Calculated properties

formula	space group	functional	total magnetic moment per atom [μ_B/atom]
monoclinic Cd₂AsCl₂	C2/m	r2SCAN+rVV10	0.00
Sr2PdSiC6	P-6m2	r²SCAN	0.00